DFT results

Calculations on an N atom (bonded to 2 C and Zr, and to Ta of the surface; N-C 1.47 to 1.48 Å, N-Zr 2.33 Å, N-surface Ta 2.33 Å; one of 2 alike) of intact adsorbed Zr(NEtMe)4 on clean, distorted cubic TaN(100) surface (adsorbed at an areal density of 0.65/nm²) with r2SCAN ΔSCF on r2SCAN+rVV10 geometries (remark: its lab check passed, but had no case like this; the thin slab distorts; the surface is metastable, as it has a lower form; the slab is probably too thin, so it may be 0.4 eV off) yield an initial-state contribution to the substrate-referenced nitrogen 1s binding-energy shift of -0.46 eV.